Calculated properties

Hf8C2O [C2/m], B interstitial defect by DFT (r2SCAN) -> binding energy of an extra boron atom to the host lattice 0.41 eV, relaxation volume of one B interstitial 5.8 Å^3, change in total magnetic moment of the cell on adding one B atom 0.00 μB